Simulation summary

formula; space group; system; theory; DOS near EF (about ±0.4 eV) [states/eV per atom]
Ni2ScP2; I4/mmm; neutral nickel antisite on the scandium site (Ni_Sc), 25-atom supercell; r²SCAN; 0.422